{"formula": "TaNbO5", "sg": "Pm", "case": "-1.5% uniaxial strain along [100]", "xc": "DFT-PBEsol", "remark": "doubtful", "hole effective mass (harmonic mean over directions) [mₑ]": 2.139}
{"formula": "In3GaO6 (indium gallium oxide)", "sg": "R3", "case": "+4.5% shear strain between [11-20] and [0001]", "xc": "DFT-PBE", "remark": "doubtful", "hole effective mass (harmonic mean over directions) [mₑ]": 1.626}
{"formula": "SnPbSSe", "sg": "P3m1", "xc": "DFT (LDA)", "hole effective mass (harmonic mean over directions) [mₑ]": 0.196}
{"formula": "ScGa2AlS6 (scandium gallium aluminum sulfide)", "sg": "R3", "xc": "DFT-PBE", "hole effective mass (harmonic mean over directions) [mₑ]": 0.889}
{"formula": "Al4P3As", "sg": "R3m", "case": "+1% uniaxial strain along [11-20]", "xc": "DFT-PBEsol", "hole effective mass (harmonic mean over directions) [mₑ]": 0.367, "E_strained − E_unstrained [meV atom⁻¹]": 0.741, "longitudinal stress in uniaxial tension (+) or compression (−) [GPa]": 1.158}
{"formula": "Sc6InN7 (scandium indium nitride)", "sg": "R-3m", "xc": "optB88-vdW", "hole effective mass (harmonic mean over directions) [mₑ]": 0.394}
{"formula": "TiSi4C5", "sg": "R3m", "case": "at 6 GPa", "xc": "GFN1-xTB (tight binding)", "hole effective mass (harmonic mean over directions) [mₑ]": 1.195}
{"formula": "InGa2P3 (indium gallium phosphide)", "sg": "Cm", "case": "+2.25% uniaxial strain along [100]", "xc": "DFT (LDA)", "hole effective mass (harmonic mean over directions) [mₑ]": 0.208, "E_strained − E_unstrained [meV atom⁻¹]": 3.907, "longitudinal stress in uniaxial tension (+) or compression (−) [GPa]": 2.629}
{"formula": "GaAlSb2", "sg": "R3m", "xc": "DFT-PBEsol", "remark": "doubtful: the gap is so narrow that the bands may be inverted", "hole effective mass (harmonic mean over directions) [mₑ]": 0.280}
{"formula": "PbF2 (lead fluoride)", "sg": "P2_12_12_1", "case": "+4.5% shear strain between [100] and [010]", "xc": "DFT-PBEsol", "remark": "doubtful", "hole effective mass (harmonic mean over directions) [mₑ]": 2.894}
{"formula": "SiO2", "sg": "Fddd", "case": "-0.5% biaxial strain in the (001) plane", "xc": "BLYP", "hole effective mass (harmonic mean over directions) [mₑ]": 2.442, "E_strained − E_unstrained [meV atom⁻¹]": 0.271, "average in-plane stress (tensile positive) [GPa]": -0.611}
{"formula": "HfSnS4 (hafnium tin sulfide)", "sg": "P-3m1", "case": "-0.8% uniaxial strain along [11-20]", "xc": "DFT-r2SCAN", "hole effective mass (harmonic mean over directions) [mₑ]": 0.930}
{"formula": "cubic CaTiO3", "case": "at 1.5 GPa", "xc": "RPBE", "remark": "doubtful", "hole effective mass (harmonic mean over directions) [mₑ]": 1.173}
{"formula": "Cs2BiSbO4", "sg": "C2", "case": "C2 order with 33% unlike pairs", "xc": "DFT-PBEsol", "remark": "doubtful", "hole effective mass (harmonic mean over directions) [mₑ]": 2.355}
{"formula": "Pb2TiSiO6", "sg": "Fm-3m", "xc": "mBJ", "hole effective mass (harmonic mean over directions) [mₑ]": 0.519}
{"formula": "KLaHfTiO6", "sg": "F-43m", "case": "at 9 GPa", "xc": "DFT-r2SCAN", "remark": "doubtful", "hole effective mass (harmonic mean over directions) [mₑ]": 1.272}
{"formula": "ScGe2SbTe5", "sg": "P3m1", "xc": "DFT-r2SCAN", "hole effective mass (harmonic mean over directions) [mₑ]": 0.088}
{"formula": "cubic perovskite BaZrO3", "case": "+2.4% uniaxial strain along [111], other dimensions held", "xc": "GLLB-SC", "remark": "doubtful", "hole effective mass (harmonic mean over directions) [mₑ]": 1.453}
{"formula": "Cu2GaAlO4", "sg": "P-3m1", "xc": "DFT-r2SCAN", "remark": "doubtful", "hole effective mass (harmonic mean over directions) [mₑ]": 4.133}
{"formula": "InB7N8", "sg": "Cmm2", "xc": "optB86b-vdW", "remark": "doubtful", "hole effective mass (harmonic mean over directions) [mₑ]": 0.693}
{"formula": "Pb3Si3WO12", "sg": "R3", "xc": "DFT-PBEsol", "remark": "doubtful", "hole effective mass (harmonic mean over directions) [mₑ]": 3.617}
{"formula": "Pb2HfZrO6", "sg": "Fm-3m", "xc": "DFT-PBE", "remark": "doubtful", "hole effective mass (harmonic mean over directions) [mₑ]": 0.735}
{"formula": "Zn3Ga2O6 (zinc gallium oxide)", "sg": "R3m", "xc": "DFT-PBE", "hole effective mass (harmonic mean over directions) [mₑ]": 1.035}
{"formula": "Cd4SSeTe2", "sg": "Pm", "xc": "PW91", "remark": "doubtful: the gap is so narrow that the bands may be inverted", "hole effective mass (harmonic mean over directions) [mₑ]": 0.460}
{"formula": "GaAlN2 (gallium aluminum nitride)", "sg": "P3m1", "case": "+3% biaxial strain in the (0001) plane", "xc": "revPBE+D3(BJ)", "hole effective mass (harmonic mean over directions) [mₑ]": 0.587}
{"formula": "CaPb3Se2S2", "sg": "P4/mmm", "xc": "LAK", "hole effective mass (harmonic mean over directions) [mₑ]": 0.137}
{"formula": "LaYSc2O6 (lanthanum yttrium scandium oxide)", "sg": "P-3m1", "xc": "DFT-PBE", "hole effective mass (harmonic mean over directions) [mₑ]": 1.652}
{"formula": "SrSnS2", "sg": "P21/c", "xc": "DFT-PBE", "hole effective mass (harmonic mean over directions) [mₑ]": 0.221}
{"formula": "HfZrO4 (hafnium zirconium oxide)", "sg": "Cmmm", "case": "+1.5% biaxial strain in the (001) plane, other dimensions held", "xc": "DFT-PBE", "remark": "doubtful", "hole effective mass (harmonic mean over directions) [mₑ]": 2.198}
{"formula": "Sc2Al3BN6", "sg": "Cm", "xc": "DFT-PBE", "hole effective mass (harmonic mean over directions) [mₑ]": 0.767}
{"formula": "Ta3VO10", "sg": "Pm", "case": "-0.8% biaxial strain in the (001) plane", "xc": "DFT-PBE", "hole effective mass (harmonic mean over directions) [mₑ]": 3.622, "E_strained − E_unstrained [meV atom⁻¹]": 1.472, "average in-plane stress (tensile positive) [GPa]": -1.988}
{"formula": "ZrSSe", "case": "atomically thin sheet, -1.5% biaxial strain in its plane", "xc": "GLLB-SC", "hole effective mass (harmonic mean over directions) [mₑ]": 0.256}